First-principles data

DFT-r2SCAN predicts that Tl2CoLu (Pmma) has a volumetric mass density of 11.95 g/cm^3, an E_compound − E_competing phases of 59 meV/atom, a cohesive energy per atom of 3.43 eV atom⁻¹ and a density of states at the Fermi energy of 0.55 per eV per atom.
DFT-r2SCAN predicts that Ti2Co3YN4 (R-3m) has a volumetric mass density of 6.02 g/cm^3, an E_compound − E_competing phases of 380 meV/atom, a cohesive energy per atom of 5.51 eV atom⁻¹ and a density of states at the Fermi energy of 0.44 per eV per atom.
DFT-r2SCAN predicts that WBaF8 (P-42m) has a volumetric mass density of 5.63 g/cm^3, an E_compound − E_competing phases of -8 meV/atom and a cohesive energy per atom of 4.99 eV atom⁻¹.
r2SCAN+U predicts that V2O3 (P21/c) has a volumetric mass density of 5.07 g/cm^3 and an E_compound − E_competing phases of 44 meV/atom. As measured, V2O3 (corundum, R-3c) has a density of 4.87 g/cm³ (given as specific gravity).
r2SCAN+rVV10 gives Sn2AlSe5F (C2/m) a volumetric mass density of 5.07 g/cm^3, an E_compound − E_competing phases of 60 meV/atom and a cohesive energy per atom of 3.78 eV atom⁻¹.
DFT-r2SCAN gives GaRh2As (Pmn21) a volumetric mass density of 9.63 g/cm^3, an E_compound − E_competing phases of 65 meV/atom, a cohesive energy per atom of 4.72 eV atom⁻¹ and a density of states at the Fermi energy of 0.39 per eV per atom.
r2SCAN+rVV10 predicts that In2Ge2S3 (P-3m1) has a volumetric mass density of 4.58 g/cm^3, an E_compound − E_competing phases of 198 meV/atom, a cohesive energy per atom of 3.59 eV atom⁻¹ and a density of states at the Fermi energy of 0.20 per eV per atom.
DFT-r2SCAN gives LiPtSb (P63/mmc) a volumetric mass density of 10.13 g/cm^3, a cohesive energy per atom of 3.89 eV atom⁻¹ and a density of states at the Fermi energy of 0.31 per eV per atom.
r2SCAN+rVV10 gives CPN3 (P3) a volumetric mass density of 1.66 g/cm^3, an E_compound − E_competing phases of 255 meV/atom, a cohesive energy per atom of 5.13 eV atom⁻¹ and a density of states at the Fermi energy of 0.09 per eV per atom.
DFT-r2SCAN predicts that LuScCr4Si4 (P21/m) has a volumetric mass density of 5.88 g/cm^3, an E_compound − E_competing phases of 96 meV/atom, a cohesive energy per atom of 4.50 eV atom⁻¹ and a density of states at the Fermi energy of 0.36 per eV per atom.
DFT-r2SCAN gives WC-type VN a volumetric mass density of 6.35 g/cm^3, an E_compound − E_competing phases of -187 meV/atom, a cohesive energy per atom of 6.07 eV atom⁻¹ and a density of states at the Fermi energy of 0.10 per eV per atom. Experiment gives VN (cubic, Fm-3m) a density of 6.08 g/cm³ (theoretical (X-ray) density) and a cohesive energy of 6.24 eV per atom (atomization enthalpy at 298 K, thermochemical cycle).
DFT-r2SCAN gives ZnBaSbTe4 (Pnnm) a volumetric mass density of 5.12 g/cm^3, an E_compound − E_competing phases of 39 meV/atom and a cohesive energy per atom of 2.95 eV atom⁻¹.
r2SCAN+rVV10 predicts that La2FeS4 (P21/m) has a volumetric mass density of 4.80 g/cm^3, an E_compound − E_competing phases of 14 meV/atom and a cohesive energy per atom of 5.62 eV atom⁻¹. Measurements on La2FeS4 (monoclinic superstructure) find a density of 4.98 g/cm³ (X-ray density, X-ray diffraction).
r2SCAN+rVV10 gives Au2(O2)F6 (C2221) a volumetric mass density of 5.58 g/cm^3, an E_compound − E_competing phases of 23 meV/atom and a cohesive energy per atom of 2.78 eV atom⁻¹.
DFT-r2SCAN gives NiLa2Ba2As4 (P2/m) a volumetric mass density of 5.70 g/cm^3, an E_compound − E_competing phases of 79 meV/atom, a cohesive energy per atom of 4.45 eV atom⁻¹ and a density of states at the Fermi energy of 0.19 per eV per atom.
DFT-r2SCAN predicts that tetragonal Mo2B (I4/mcm) has a volumetric mass density of 9.24 g/cm^3, a cohesive energy per atom of 6.14 eV atom⁻¹ and a density of states at the Fermi energy of 0.66 per eV per atom. As measured, it has a density of 9.31 g/cm³ (tetragonal, theoretical density).